Calculated properties

r2SCAN+rVV10 gives the (331) surface plane of Cs2IrCl6 (cesium hexachloroiridate) (Fm-3m, No. 225) (terminated by 2 Cl, with CsCl beneath, from the bulk band edges) an IP of 6.17 eV. HSE06 predicts that the SrIr2P2(0001) surface (P3221, No. 154) (terminated by half a plane of Ir, with P beneath, from the bulk band edges) has an IP of 4.07 eV. HSE06 predicts that the LaNiSb(111) surface (F-43m, No. 216) (terminated by half a plane of La, with Ni beneath, from the bulk band edges) has an IP of 2.01 eV. r2SCAN+rVV10 gives the (0001) surface plane of BN (boron nitride) (P63/mmc, No. 194) (BN-terminated, with BN beneath, from the bulk band edges) an IP of 5.68 eV. r2SCAN gives the orthorhombic AIS(110) surface (AgS-terminated, with AgS and InS beneath, from the bulk band edges) an IP of 6.36 eV. r2SCAN+rVV10 predicts that the In3AlSb4(101) surface (I-42m, No. 121) (terminated by half a plane of Sb, with In beneath, from the bulk band edges) has an IP of 4.47 eV. r2SCAN+U predicts that the BaFe2(SeO3)4(10-2) surface (P2/c, No. 13) (terminated by half a plane of Fe, with Se beneath, from the bulk band edges) has an IP of 6.42 eV. r2SCAN+rVV10 predicts that the TaS4(010) surface (C2/c, No. 15) (S-terminated, with 2 S beneath, from the bulk band edges) has an IP of 4.30 eV. r2SCAN predicts that the Sr3ZnO4(201) surface (Cmmm, No. 65) (O-terminated, with Sr3ZnO2 beneath, from the bulk band edges) has an IP of 4.47 eV. r2SCAN+rVV10 gives the RbIn3S5(100) surface (P2/m, No. 10) (terminated by half a plane of S, with S and InS beneath, from the bulk band edges) an IP of 6.31 eV. HSE06 predicts that the Cs2H2SiP4O14(001) surface (P-1, No. 2) (Cs-terminated, with O and O beneath, from the bulk band edges) has an IP of 7.17 eV. HSE06 gives the (001) surface plane of Ba2GdNbO6 (barium gadolinium niobate) (I4/m, No. 87) (GdNbO4-terminated, with O beneath, from the bulk band edges) an IP of 6.08 eV. r2SCAN predicts that the (100) surface of CaSnF6 (Fm-3m) (ending in F over CaSnF4, from the bulk band edges) has an IP of 10.50 eV. r2SCAN predicts that the nine-layer rhombohedral barium ruthenium trioxide(10-14) surface (terminated by half a plane of O, with Ru beneath, from the bulk band edges) has an IP of 4.47 eV. HSE06 predicts that the clinopyroxene CaZnGe2O6(010) surface (C2/c, No. 15) (terminated by 2 O, with Ca beneath, from the bulk band edges) has an IP of 8.24 eV. HSE06 predicts that the Cu2ZnSiTe2Se2(001) surface (C2, No. 5) (terminated by half a plane of Zn, with Te beneath, from the bulk band edges) has an IP of 5.44 eV. HSE06 predicts that the (102) surface of NbV3O10 (P-4m2) (ending in 2 O (out of VO3) over V, O (out of VO), NbO (out of NbO3) and 2 O, from the bulk band edges) has an IP of 7.98 eV. r2SCAN gives the Sr2PdO3(110) surface (Immm, No. 71) (Sr2PdO2-terminated, with O beneath, from the bulk band edges) an IP of 3.33 eV. r2SCAN predicts that the La3Gd5O12(011) surface (I212121, No. 24) (GdO2-terminated, with LaGdO2 beneath, from the bulk band edges) has an IP of 4.63 eV. HSE06 gives the (110) surface plane of Zn2TiO4 (dizinc titanate) (Imma, No. 74) (terminated by half a plane of Zn, with ZnTiO4 beneath, from the bulk band edges) an IP of 6.74 eV. HSE06 gives the ZnGaPS(11-20) surface (R3m, No. 160) (ZnGaPS-terminated, with ZnGaPS beneath, from the bulk band edges) an IP of 6.04 eV. r2SCAN predicts that the (-111) surface plane of CaCO3 (calcium carbonate) (P-1, No. 2) (terminated by 2 O, with O beneath, from the bulk band edges) has an IP of 6.20 eV. r2SCAN gives the hexagonal tungsten silicide(10-11) surface (P6222, No. 180) (Si-terminated, with WSi beneath, from the bulk band edges) an IP of 4.50 eV. HSE06 gives the ZnMo2O4(100) surface (Fd-3m, No. 227) (Mo2O4-terminated, with Zn beneath, from the bulk band edges) an IP of 4.20 eV.